Pd<sub>2</sub>Pt<sub>4</sub>Si<sub>3</sub> in Amm2, +3.38% shear strain between [010] and [100] by r2SCAN meta-GGA -> electronic DOS in a window of about ±0.2 eV centered on the Fermi energy 0.218 states/eV per atom